Calculated properties

4H-SiC, antisite Si on the C sublattice complexed with Si-site vanadium, lowest-energy structure taken separately for each charge
functional: DD-r2SCAN
remark: not checked against measurements
(0/-1) thermodynamic transition level above the valence band edge: 2.35 eV
∂(ε(0/-1) − E_VBM)/∂P: 11 meV/GPa
pressure coefficient of the energy separation from the (0/-1) level up to the CBM: -8 meV/GPa

HfZrO₄ (#7), Hf-site La complexed with Hf-site Ti, alloy with ordered site occupancies, energetically preferred defect structure taken separately for each charge
functional: r²SCAN
remark: the pair may not be bound; its two charges lie on unlike sites or axes; not checked against measurements
(-2/-3) thermodynamic transition level above the valence band edge: 4.35 eV
∂(ε(-2/-3) − E_VBM)/∂P: 22 meV/GPa
pressure coefficient of the energy separation from the (-2/-3) level up to the CBM: -9 meV/GPa

GaAlSb2 (P-4m2), Rh on Ga's site, an ordered alloy
functional: DD-RSH-CAM
remark: spin-orbit coupling matters here, and is left out; less sure for a partly filled d or f shell; a charge may not be stable
(-1/-2) thermodynamic transition level above the valence band edge: 1.04 eV
(-1/-2) thermodynamic transition level below the conduction band edge: 0.12 eV

cubic Mg₃CdTe₄ (#215), Cd-site Zr, ordered alloy
functional: G₀W₀@r2SCAN + r2SCAN+rVV10 relaxation energies
remark: spin-orbit coupling matters here, and is left out; less sure for a partly filled d or f shell; the host's gap may be too narrow; not converged with the cell's size; not checked against measurements
(+2/+1) thermodynamic transition level above the valence band edge: 1.49 eV

m-HfO₂, O-site F complexed with Hf-site In, oxygen site having 3 hafnium neighbours, mean distance 2.08 Å, excess of spin-up over spin-down worth 1 μB at charge -1 and 0 μB at charge -2
functional: HISS
remark: one charge is never the lowest (negative U); it has rearranged away from the named sites; this method missed its lab check
(-1/-2) thermodynamic transition level above the valence band edge: 5.32 eV
(-1/-2) thermodynamic transition level below the conduction band edge: 1.26 eV

rutile SnO2 (P42/mnm), Sb on Sn's site next to Zn on Sn's site, in its lowest form at each charge
functional: HSE
remark: not checked against measurements
(+1/0) thermodynamic transition level above the valence band edge: 0.49 eV
∂(ε(+1/0) − E_VBM)/∂P: -4 meV/GPa
pressure coefficient of the energy separation from the (+1/0) level up to the CBM: 59 meV/GPa

YAG (Y3Al5O12) (Ia-3d), As on Y's site
functional: r2SCAN with HSE06 band edges
remark: the host's gap may be too narrow
(0/-2) thermodynamic transition level above the valence band edge: 4.92 eV
(0/-2) thermodynamic transition level below the conduction band edge: 1.33 eV

Hf-for-N substitution in a suspended h-BN monolayer
functional: dielectric-dependent range-separated hybrid r2SCAN
remark: the same atoms are lower as another defect; such values missed their lab check
(+1/0) thermodynamic transition level above the valence band edge: 2.62 eV
vacuum-referenced (+1/0) charge transition level: -5.23 eV
(0/-1) thermodynamic transition level above the valence band edge: 5.25 eV
vacuum-referenced (0/-1) charge transition level: -2.60 eV

triclinic Ge₄SeS₃ (#2), Ge-site Ta, ordered compound, not a random alloy, Wyckoff site 2i, 3 × S at d_avg = 2.44 Å
functional: DD-RSH-CAM
remark: spin-orbit coupling matters here, and is left out; less sure for a partly filled d or f shell; a charge may not be stable
(+3/+2) thermodynamic transition level above the valence band edge: 0.10 eV
(+3/+2) thermodynamic transition level below the conduction band edge: 1.47 eV
(-1/-2) thermodynamic transition level above the valence band edge: 1.47 eV
(-1/-2) thermodynamic transition level below the conduction band edge: 0.10 eV

aluminum interstitial in amorphous GeS₂, averaged over the lowest-energy site in each cell
functional: DD-PBE0 on r2SCAN geometries
remark: not checked against measurements; a learned potential made the glass; the guest binds to a flaw of the glass in some cells; a charge between them is left out, as it didn't stay on the guest; inside a band
(+3/+1) thermodynamic transition level above the valence band edge: -0.05 eV

Zn4SeS3 (P-43m), Ge on Se's site, an ordered alloy
functional: HSE
remark: the host's gap may be too narrow
(+1/0) thermodynamic transition level above the valence band edge: 1.11 eV
(+1/0) thermodynamic transition level below the conduction band edge: 1.92 eV
(0/-1) thermodynamic transition level above the valence band edge: 1.76 eV
(0/-1) thermodynamic transition level below the conduction band edge: 1.27 eV
(-1/-2) thermodynamic transition level above the valence band edge: 2.47 eV
(-1/-2) thermodynamic transition level below the conduction band edge: 0.57 eV

B-Nb2O5 (C2/c), interstitial Co
functional: HSE
remark: a lower state may be missing; less sure for a partly filled d or f shell; the host's gap is unsure; this method missed its lab check
(+4/+3) thermodynamic transition level above the valence band edge: 0.68 eV
(+4/+3) thermodynamic transition level below the conduction band edge: 3.40 eV
(+3/+2) thermodynamic transition level above the valence band edge: 1.69 eV
(+3/+2) thermodynamic transition level below the conduction band edge: 2.39 eV
(+2/+1) thermodynamic transition level above the valence band edge: 3.63 eV
(+2/+1) thermodynamic transition level below the conduction band edge: 0.46 eV

alpha-Al₂O₃, O-site Cl complexed with Al-site Hf, lowest-energy structure taken separately for each charge
functional: DD-r2SCAN
remark: the pair may not be bound; not checked against measurements
(+2/+1) thermodynamic transition level above the valence band edge: 7.10 eV
∂(ε(+2/+1) − E_VBM)/∂P: 5 meV/GPa
pressure coefficient of the energy separation from the (+2/+1) level up to the CBM: 45 meV/GPa

ZrSiO4 (I41/amd), La on Zr's site next to Y on Zr's site, in its lowest form at each charge
functional: HSEsol
remark: not checked against measurements
(0/-1) thermodynamic transition level above the valence band edge: 0.42 eV
∂(ε(0/-1) − E_VBM)/∂P: -2 meV/GPa
pressure coefficient of the energy separation from the (0/-1) level up to the CBM: 28 meV/GPa

alpha-Ga₂O₃, O-site S
functional: r2SCAN with HSE06 band edges
remark: an unsure finite-size correction; the host's gap may be too narrow
(+5/+4) thermodynamic transition level above the valence band edge: 1.51 eV
(+5/+4) thermodynamic transition level below the conduction band edge: 3.12 eV
(+4/0) thermodynamic transition level above the valence band edge: 1.86 eV
(+4/0) thermodynamic transition level below the conduction band edge: 2.78 eV

α-quartz GeO2 (P3121), Al on Ge's site next to Y on Ge's site, in its lowest form at each charge
functional: HSE
remark: the pair may not be bound; not checked against measurements
(-1/-2) thermodynamic transition level above the valence band edge: 3.30 eV
∂(ε(-1/-2) − E_VBM)/∂P: -22 meV/GPa
pressure coefficient of the energy separation from the (-1/-2) level up to the CBM: 78 meV/GPa

A-type La₂O₃, O-site F complexed with La-site Zr, lowest-energy structure taken separately for each charge
functional: DD-r2SCAN
remark: not checked against measurements
(+1/0) thermodynamic transition level above the valence band edge: 5.23 eV
∂(ε(+1/0) − E_VBM)/∂P: 8 meV/GPa
pressure coefficient of the energy separation from the (+1/0) level up to the CBM: -5 meV/GPa

Ga7AlAs8 (F-43m), Li on Ga's site, an ordered alloy, on the 24g site with 4 As neighbours at a mean 2.46 Å
functional: HSE
remark: spin-orbit coupling matters here, and is left out; may be too deep
(-1/-2) thermodynamic transition level above the valence band edge: 0.37 eV
(-1/-2) thermodynamic transition level below the conduction band edge: 1.12 eV

alpha-quartz SiO2 (P3221), N on O's site next to Zr on Si's site, in its lowest form at each charge
functional: r²SCAN
remark: the pair may not be bound; not checked against measurements
(+1/0) thermodynamic transition level above the valence band edge: 0.83 eV